First-principles data

* trigonal GeSn2 (space group P3m1): r2SCAN mean atomic volume 31.2 Å^3/atom
* rhombohedral SrCaRh3Zn (space group R3m): SG4 mean atomic volume 18.0 Å^3/atom
* monoclinic AgCuCdGeSe2S2 (space group C2): PBE0-1/3 mean atomic volume 23.0 Å^3/atom
* rhombohedral HfTe2 (space group R-3m): optB88-vdW lowest optical-branch frequency at the BZ center (negative for an imaginary mode) 18.12 cm-1
* CuHfSn (space group P63mc), on the lattice of CuTiSn: PBEsol 300 K lattice-scattering resistivity in the basal plane 65.84 μΩ-cm, phonon-limited resistivity along the c axis at 300 K 14.94 μΩ-cm, total EPC strength λ 0.318, electronic MFP λ_e (T = 300 K) 8.258 nm
* tetragonal SnC (space group P4_2/mnm), uniaxial strain ∥ [001]: +1%: r²SCAN+D3(BJ)-ATM (remark: doubtful) ⟨ε_∞⟩ 8.877, direction-averaged n(0) 2.979
* monoclinic ordered PbSnSe0.5S0.5Te (space group Pm): r2SCAN (remark: doubtful: the cells may differ in a second way, such as a distortion that only some of them made, so their differences needn't come from the stated change) Γ-point frequency of the computational cell's topmost phonon branch 175.0 cm-1
* tetragonal CaTiNbIr2 (space group I-4m2): r2SCAN lattice parameter a 4.361 Å, lattice constant c 10.53 Å, D_calc 9.377 g/cc, mean nearest-neighbour (NN) spacing 2.719 Å